1. NbInCoS₃ (P2₁/m): r2SCAN mean Bader effective charge QB of Co 0.48 e, mean Bader effective charge QB of In 0.72 e, mean Bader effective charge QB of Nb 1.77 e, mean Bader effective charge QB of S -0.99 e
2. CrIn₄Br₇ (C2/m): r2SCAN+U+rVV10 mean Bader effective charge QB of In 0.77 e, mean Bader effective charge QB of Cr 1.39 e, mean Bader effective charge QB of Br -0.64 e
3. La5Ga4Al (P4/mmm): r2SCAN mean Bader effective charge QB of La 1.18 e, mean Bader effective charge QB of Ga -1.20 e, mean Bader effective charge QB of Al -1.10 e
4. CuCeBaSeS₂ (Cmcm): r2SCAN+rVV10 mean Bader effective charge QB of Ba 1.48 e, mean Bader effective charge QB of Ce 1.82 e, mean Bader effective charge QB of Cu 0.35 e, mean Bader effective charge QB of Se -1.15 e, mean Bader effective charge QB of S -1.25 e
5. Tc2C (P63/mmc): r2SCAN mean Bader effective charge QB of Tc 0.52 e, mean Bader effective charge QB of C -1.04 e
6. Ti₈ON₃ (C2/m): r2SCAN mean Bader effective charge QB of Ti 0.88 e, mean Bader effective charge QB of O -1.47 e, mean Bader effective charge QB of N -1.87 e
7. GaZn₂Rh₄V (P4/mmm): r2SCAN mean Bader effective charge QB of V 1.29 e, mean Bader effective charge QB of Rh -0.69 e, mean Bader effective charge QB of Zn 0.42 e, mean Bader effective charge QB of Ga 0.62 e
8. Sr4In3Ga (Pmm2): r2SCAN mean Bader effective charge QB of Sr 1.31 e, mean Bader effective charge QB of In -1.30 e, mean Bader effective charge QB of Ga -1.33 e
9. Zr2NiAl (P21/m): r2SCAN mean Bader effective charge QB of Zr 1.05 e, mean Bader effective charge QB of Ni -1.76 e, mean Bader effective charge QB of Al -0.33 e
10. ScPt2Sn2 (P21/m): r2SCAN mean Bader effective charge QB of Sc 1.67 e, mean Bader effective charge QB of Pt -1.39 e, mean Bader effective charge QB of Sn 0.56 e
11. Rb3Mo2Cl9 (P63/mmc): r2SCAN+U+rVV10 mean Bader effective charge QB of Rb 0.88 e, mean Bader effective charge QB of Mo 1.70 e, mean Bader effective charge QB of Cl -0.67 e
12. SnAg₂NaF₈ (P2/m): r2SCAN+rVV10 mean Bader effective charge QB of Na 0.91 e, mean Bader effective charge QB of Ag 1.06 e, mean Bader effective charge QB of Sn 2.82 e, mean Bader effective charge QB of F -0.73 e